Computed values

We ran N12 on GeC [P4$_{2}$/mnm] and found that its m$_{h}$* (harmonic average over directions) is 0.621 m0, its G$_{VRH}$ is 130.0 GPa, its E$_{VRH}$ is 313.6 GPa, its C$_{11}$ is 328.9 GPa, its C$_{12}$ is 105.3 GPa and its C$_{13}$ is 75.74 GPa.
We ran TPSSh on iron-site lead ($\mathrm{Pb_{Fe}}$) (site 2 of 2) in RbKFe$_{2}$Se$_{4}$ [C2] (substitution level 1/8) and found that its calculated largest E$_{g}$ near the Fermi energy is 1.153 eV, its calculated energy gap between occupied and unoccupied states is 1.153 eV, its total spin magnetic moment of the cell is 4 Bohr magnetons and its max. atomic spin moment m$_{s}$ is 3.500 Bohr magnetons.
When the (100) surface of NbNiSi [Pnma] (9.3 Å film) is calculated with GGA-PBEsol, the surface formation energy is 3.2 J/m^2.
When the (110) face of fcc Ni (film thickness 7.3 Å) is calculated with r²SCAN, the electronic DOS in a window of about ±0.2 eV centered on the Fermi energy is 1.025 states/eV per atom, the spin polarisation in the vicinity of the Fermi level is -72.94 % and the max. atomic spin moment m$_{s}$ is 0.857 Bohr magnetons.